First-principles data

According to r2SCAN+U, NaCrPuO6 (C2/c) has a mean atomic volume of 14.8 Å3/atom. According to r2SCAN+rVV10, Ba6Ga2NF (Fm-3m) has a saturation magnetisation μ_0M_s of 0.064 T and a spin polarisation at the Fermi level of -49 %. According to r2SCAN, GaSn5 (Cmmm) has a plasma frequency ω_p of 9.91 eV, a Fermi velocity v_F (rms) of 13.8 ×10⁵ m/s, a figure of merit ρ_0λ of 7.19 ×10⁻¹⁶ Ω m², a minimum plasma energy ħω_p of 9.50 eV, an ω_p,max of 10.39 eV and a ρ_0λ along the best axis of 6.63 ×10⁻¹⁶ Ω m². According to r2SCAN, recoil-free γ-ray resonance absorption by antimony-121 in NaCu4Sb2 (R-3m) has a chemical isomer shift of antimony with respect to InSb of 0.55 mm/s, a Sb quadrupole interaction eQV_zz of 1.91 mm/s, a V_zz(Sb) of -4.36 ×10²¹ V/m² and an EFG asymmetry parameter η at the Sb site of 0.00. At the r2SCAN+U level, Ba2EuNpO6 (P-1) shows a Eu-site μ_spin magnitude (incl. SOC) of 6.23 μ_B and a net spin moment μ_S from a spin-orbit calculation of 0.43 μB per formula unit. According to r2SCAN, AcMgPtZn2 (Imm2) has a ρλ product along the least favorable axis of 15.4 ×10⁻¹⁶ Ω m². At the r2SCAN+U level, Zn2MnTa2O8 (C2/c) shows a mean Mn spin magnetic moment including the spin polarization it induces of 5 μ_B. At the r2SCAN level, La2Cu3SnGe4 (P-4m2) shows a DOS at E_F of 0.24 per eV per atom. At the r2SCAN level, EuCm3(PO4)4 (Cm) shows an absolute difference between majority- and minority-spin VBM energies of 0.09 eV and an absolute difference between majority- and minority-spin CBM energies of 3.93 eV. According to r2SCAN, Cu2Cr3HfSe8 (R-3m) has a number of electrons in occupied 3d states per Cu atom of 9.7, a centroid of the occupied Cu 3d PDOS (E_F = 0) of -2.01 eV, a number of electrons in occupied 3d states per Cr atom of 4.7, a centroid of the occupied Cr 3d PDOS (E_F = 0) of -2.16 eV, a number of electrons in occupied 5d states per Hf atom of 2.6 and a number of electrons in occupied 4p states per Se atom of 4.6. According to r2SCAN, La2HfPt4Si3 (P-4m2) has a DOS at E_F of 0.55 per eV per atom. According to r2SCAN, Y2Zn12Al5 (R-3m) has a plasma frequency ω_p of 4.02 eV, a Fermi velocity v_F (rms) of 5.55 ×10⁵ m/s, a figure of merit ρ_0λ of 18.5 ×10⁻¹⁶ Ω m², a minimum plasma energy ħω_p of 3.94 eV, an ω_p,max of 4.18 eV and a ρ_0λ along the best axis of 17.1 ×10⁻¹⁶ Ω m². According to r2SCAN+rVV10, K(O2)F2 (C2/m) has a shortest O–O bond length of 1.16 Å, a closest O–F contact distance of 2.06 Å and a closest K–F contact distance of 2.59 Å. At the r2SCAN level, RaYbAgS3 (C2/m) shows an average net Bader charge per Ag atom of 0.44 e, an average net Bader charge per Ra atom of 1.50 e, an average net Bader charge per Yb atom of 1.83 e and an average net Bader charge per S atom of -1.26 e. At the r2SCAN level, PtIrO4 (P2/m) shows a d ln M/d ln V of 1.50 and a bulk modulus (K) of 239 GPa. At the r2SCAN level, AcPa9O20 (P-1) shows a number of electrons in occupied 6d states per Ac atom of 1.1, a centroid of the occupied Ac 6d PDOS (E_F = 0) of -6.37 eV, a number of electrons in occupied 5f states per Ac atom of 0.4, a centroid of the occupied Ac 5f PDOS (E_F = 0) of -5.55 eV, a number of electrons in occupied 6d states per Pa atom of 1.4 and a centroid of the occupied Pa 6d PDOS (E_F = 0) of -6.92 eV. At the r2SCAN level, Na2H2P2O7 (Fddd) shows an average net Bader charge per Na atom of 0.90 e, an average net Bader charge per H atom of 0.67 e, an average net Bader charge per P atom of 3.87 e and an average net Bader charge per O atom of -1.56 e. At the r2SCAN+rVV10 level, C4H8N2O5 (Pnma) shows a conduction-band effective mass of 3.60 m_e. According to r2SCAN, Ca3Rh3Zn8 (Immm) has a Ca 3d partial density of states at the Fermi level per eV per Ca atom of 0.41, a Rh 4d partial density of states at the Fermi level per eV per Rh atom of 0.40 and a Zn 3d partial density of states at the Fermi level per eV per Zn atom of 0.008. At the r2SCAN level, Sr2CaGa2 (R-3m) shows a mean atomic volume of 30.5 Å3/atom. At the r2SCAN level, RhIr (C2/m) shows a modulus of rigidity of 203 GPa, an E of 505 GPa, a transverse contraction ratio of 0.25, a crystallographic density D_x of 17.6 g/cc, a bulk modulus (K) of 330 GPa and a universal anisotropy factor A_U of 0.23. At the HSE06 level, MgSbS2I (C2/m) shows a calculated energy band gap of 2.01 eV. According to r2SCAN, Sr2CoGaN (P4/mmm) has a number of electrons in occupied 2p states per N atom of 4.5 and a centroid of the occupied N 2p PDOS (E_F = 0) of -3.94 eV. According to r2SCAN, CuMg14AlO16 (P4/mmm) has a number of electrons in occupied 3d states per Cu atom of 9.9, a VBM-referenced center of mass of the occupied Cu 3d partial DOS of -1.27 eV, a number of electrons in occupied 3p states per Al atom of 0.7, a VBM-referenced center of mass of the occupied Al 3p partial DOS of -8.16 eV, a number of electrons in occupied 2p states per O atom of 5.5 and a VBM-referenced center of mass of the occupied O 2p partial DOS of -6.20 eV.